compound, space group, system, theory, remark, result
CaAgRhH6, F-43m, "Mn substituting for Rh, 1 in 4", DFT-PBEsol, "doubtful: differences from other cells or methods may come from unequal k-meshes, smearings or other settings", maximum local spin moment 1.585 μ_B
Mn5Co2, C2/c, "(001) facet, film thickness 12.4 Å", DFT-PBEsol, doubtful, D(E) averaged from about 0.2 eV below to about 0.2 eV above EF 1.215 states/eV per atom; spin polarization near the Fermi level -4.16 %; maximum local spin moment 3.101 μ_B
Co3Zn, R-3m, "(11-20) facet, film thickness 3.8 Å", DFT-HSE06, -, E_vac − EF 4.0 eV
body-centered cubic Nb, -, -, TM, -, D(E) averaged from about 0.4 eV below to about 0.4 eV above EF 1.462 states/eV per atom
ordered Sn0.5Ge0.5O2, Pmmm, "Sn-site Sb (Sb_{Sn}) (site 2 of 2), 1 of 6 replaced", DFT-PBEsol, doubtful, energy of substitution 1.4 eV
Co4AgSe8, I-4m2, "neutral Se vacancy (3-fold site), 26-atom cell", DFT-r2SCAN, -, D(E) averaged from about 0.4 eV below to about 0.4 eV above EF 0.553 states/eV per atom
InAlS3, Cmc21, -, r2SCAN+D3(BJ), -, CBM effective mass 0.37 m0
RuZnSn4, I4/mcm, "neutral Zn-on-Ru antisite defect (Zn_{Ru}), 24-atom supercell", r2SCAN+D3(BJ), -, D(E) averaged from about 0.4 eV below to about 0.4 eV above EF 0.392 states/eV per atom
ScInS2, -, "(11-20) film, about 7 Å thick, orientation given in the ordered crystal's axes, with tellurium in place of the outermost sulfur", mTASK, -, EA 3.2 eV
BaLaAs, Fmmm, -, DFT-r2SCAN, -, D(E) averaged from about 0.4 eV below to about 0.4 eV above EF 0.875 states/eV per atom; Voigt–Reuss–Hill shear modulus 18.35 GPa; modulus of elasticity (Hill average) 47.48 GPa; Poisson's ratio (Hill) 0.294; polycrystalline longitudinal sound velocity 3.296 km/s; polycrystalline shear wave velocity 1.781 km/s
Fe5CoAl6, Cmmm, -, DFT-PBEsol, -, average volume per atom 11 Å3/atom
ecandrewsite (ZnTiO3), -, "Zn-site Cd (Cd_{Zn}), 1 of 8 replaced", DFT-r2SCAN, -, energy of substitution 0.8 eV
VNbW2O10, P4mm, "neutral O vacancy (Vac_{O}) (next to 1 V and 1 W), 28-atom supercell", r2SCAN+rVV10, "doubtful: the moment doesn't fit the electron count, so bands are partly filled on this k-mesh", net spin magnetic moment per cell 2.182 μ_B; maximum local spin moment 1.742 μ_B
Cu3AgSn2S4Se2, P1, -, PBE0, "doubtful: the step to a band edge, which was taken from another method's bands, may not hold here", calculated bandgap energy 1.2 eV
Ta3W3C2N4, P3m1, "N-site O (O_{N}) (site 3 of 4), 1 of 16 replaced", DFT-HSE06, doubtful: the cell isn't fully relaxed, energy of substitution 0.5 eV
BiSbS2I2, Pmn21, "sheet, 2 layers", DFT (LDA), -, calculated minimum vertical band gap 1.495 eV